First-principles data

pristine Mo(110), surface Mo atom (bonded to 10 Mo, and to N of the adsorbate; 0.1 Å above the adsorbate-free surface's top heavy atom; one of 5 alike) beside the adsorbed product of the step Ti(NMe2)3* → Ti(NMe2)2* + NMe2* (earlier: Ti(NMe2)4 dissociates at its bond to NMe2), θ = 0.89 nm⁻²; r2SCAN on r2SCAN+rVV10 geometries (remark: the product may have lower forms); atoms-in-molecules (AIM) charge on Mo in the ground state 0.23 e; Bader charge of Mo with the core hole (hole charge included) -0.21 e; spread of initial-state Mo 3d5/2 binding-energy shifts over like sites (maximum minus minimum) 0.08 eV